Simulation summary

tetragonal SnTiGe₂Te₂ (space group P4mm, No. 99) by HSE06 (remark: without LO-TO splitting) => highest zone-center phonon frequency 226 cm⁻¹
hexagonal K$_2$TiH$_6$ (space group P$\bar{6}$2m), on the lattice of K2HfH6 by DD-r²SCANH => calculated smallest direct gap 4.940 eV